Computed values

Calculations on MoF6 on the bare platinum (111) surface (coverage 0.94 per nm², intact) with rev-vdW-DF2 (remark: the same calculation in r2SCAN+rVV10 missed its lab check) yield an adsorption energy (negative if bound) of -0.42 eV.
With r2SCAN+rVV10, we obtain for SrCp2 adsorbed on bare Cu(111) (coverage 1.14 per nm², intact) (remark: this method missed its lab check) an adsorption energy (negative if bound) of -1.41 eV.